activated complex for nitrogen diffusion into the (0001) face of Ti₅Si₃ terminated by silicon and titanium, N adlayer at 10.4 atoms nm⁻², 5 per cell, its weakest-bound atom between the most stable site no deeper than 2.15 Å and the most stable site 2.15–4.3 Å deep, other adatoms left on the surface by rev-vdW-DF2 → height of N relative to the top atomic plane of the clean surface -2.68 Å, d_min(N–Ti) 1.88 Å, d_min(N–Si) 2.24 Å, nearest-neighbor N–N distance between this atom and the rest of the layer 3.03 Å, net Bader charge of N -1.60 e
subsurface interstitial N under the Co/Si-terminated CoSi(100) surface, the most weakly bound atom of an adsorbed layer of 5.1 N atoms/nm² (4 per cell), with the others left on the surface, most stable site up to 2.15 Å deep by rev-vdW-DF2 (remark: magnetic, but relaxed without spin) → height of N relative to the top atomic plane of the clean surface -0.28 Å, d_min(N–Si) 1.79 Å, d_min(N–Co) 1.97 Å, nearest-neighbor N–N distance between this atom and the rest of the layer 2.69 Å, net Bader charge of N -1.73 e
subsurface interstitial N under the Mo/Si-terminated tetragonal MoSi₂(110) surface, most stable subsurface site within 2.15 Å of the surface, 1.9 N per nm² by rev-vdW-DF2 (remark: a host atom moved far off its site) → height of N relative to the top atomic plane of the clean surface -0.34 Å, d_min(N–Si) 1.77 Å, d_min(N–Mo) 2.20 Å, net Bader charge of N -1.51 e
transition state for nitrogen diffusion into Si-terminated tetragonal WSi₂(112), N adlayer at 9.7 atoms nm⁻², 8 per cell, its weakest-bound atom between the most stable site no deeper than 2.15 Å and the most stable site 2.15–4.3 Å deep, other adatoms left on the surface by rev-vdW-DF2 (remark: the layer reconstructs the surface, and other reconstructions may be lower) → height of N relative to the top atomic plane of the clean surface -2.65 Å, d_min(N–Si) 1.75 Å, d_min(N–W) 1.93 Å, nearest-neighbor N–N distance between this atom and the rest of the layer 2.98 Å, net Bader charge of N -1.91 e